First-principles data

m-hafnium oxide, C(O)–V(O) pair, on O bonded to 4 Hf at 2.20 Å on average and O bonded to 3 Hf at 2.08 Å on average, magnetization 1 μB per cell at charge +1 and 0 μB per cell at charge 0 by HISS (remark: one charge is never the lowest (negative U); the host also self-traps holes; such values missed their lab check) -> spectral width of the emission at T = 0 K (h⁺ capture, initial q = 0) 0.49 eV
OH-terminated α-cristobalite SiO2(101) with 4.9 single Si-OH groups per nm², band of the Hf-O stretch of OH bonded to Hf (mixed with the bend of OH bonded to Hf; the 2nd highest in wavenumber of 3 such; one mode per cell) at the reacting site before the step Hf-O-H* + SiH(NMe2)3 → Hf-O-SiH(NMe2)2* + HNMe2 (earlier: HfCl4 binds at O-H and loses Cl as HCl, then H2O replaces the grafted group's Cl with OH, releasing HCl (three times)), lateral cell size 1.6 nm² by rev-vdW-DF2 -> bond length averaged over the stretching bonds 1.998 Å